Formula & System & Method & Remark & Result \\
\hline
polar orthorhombic (Pca21) Hf0.5Zr0.5O2 with Ca on 3.12% of the cation sites and compensating vacancies on 1.56% of the O sites & (111) film at 0% biaxial strain, one quasi-random Zr16Hf15CaO63 cell, single domain, axis 1 the long one and 3 along the polarization as counted from fluorite & GGA-PBEsol & not checked against measurements & piezoelectric constant d33,f of a clamped film (along its normal) -2.02 pm/V \\
isolated O⁰–Fe⁰ atom pair & head-on approach along the lowest potential curve found, at the stated c.m. energy & scalar-relativistic PBE0 & not checked against measurements & distance of closest approach (at 1 eV) 1.238 Å; distance of closest approach (at 3 eV) 1.194 Å; distance of closest approach (at 10 eV) 1.091 Å; distance of closest approach (at 30 eV) 0.925 Å; distance of closest approach (at 100 eV) 0.719 Å; distance of closest approach (at 300 eV) 0.548 Å \\